First-principles data

crystal  symmetry  method  result
C13H13AgN6O4  P-1  r2SCAN+rVV10  mean Bader charge (Ag) 0.65 e; mean Bader charge (C) 0.42 e; mean Bader charge (O) -0.62 e; mean Bader charge (N) -0.84 e; mean Bader charge (H) 0.11 e
Ni5Pt  No. 8  DFT (r2SCAN)  mean Bader charge (Ni) 0.11 e; mean Bader charge (Pt) -0.55 e
Cs2NaTiF6  No. 12  r2SCAN+U  mean Bader charge (Cs) 0.92 e; mean Bader charge (Na) 0.91 e; mean Bader charge (Ti) 2.19 e; mean Bader charge (F) -0.82 e
ordered MgHf0.5Zr4.5  No. 123  DFT (r2SCAN)  mean Bader charge (Mg) 1.41 e; mean Bader charge (Hf) -0.34 e; mean Bader charge (Zr) -0.27 e
La3Pd2Sn2  No. 57  DFT (r2SCAN)  mean Bader charge (La) 1.33 e; mean Bader charge (Pd) -1.05 e; mean Bader charge (Sn) -0.95 e
Cu2ScSe3  C2/m  DFT (r2SCAN)  mean Bader charge (Cu) 0.40 e; mean Bader charge (Sc) 1.74 e; mean Bader charge (Se) -0.84 e
Mg2ScS3  No. 164  DFT (r2SCAN)  mean Bader charge (Mg) 1.71 e; mean Bader charge (Sc) 1.63 e; mean Bader charge (S) -1.68 e
NdSm4N5  No. 79  DFT (r2SCAN)  mean Bader charge (Nd) 1.84 e; mean Bader charge (Sm) 1.85 e; mean Bader charge (N) -1.85 e
NaScB2O5  No. 14  DFT (r2SCAN)  mean Bader charge (Na) 0.90 e; mean Bader charge (Sc) 2.16 e; mean Bader charge (B) 2.42 e; mean Bader charge (O) -1.58 e
NaSrNb2O6F  No. 119  DFT (r2SCAN)  mean Bader charge (Na) 0.90 e; mean Bader charge (Sr) 1.68 e; mean Bader charge (Nb) 2.84 e; mean Bader charge (O) -1.23 e; mean Bader charge (F) -0.86 e
La2RuGa  No. 11  DFT (r2SCAN)  mean Bader charge (La) 1.14 e; mean Bader charge (Ru) -1.47 e; mean Bader charge (Ga) -0.80 e
K2CaCuBr5  No. 36  r2SCAN+rVV10  mean Bader charge (K) 0.84 e; mean Bader charge (Ca) 1.55 e; mean Bader charge (Cu) 0.50 e; mean Bader charge (Br) -0.75 e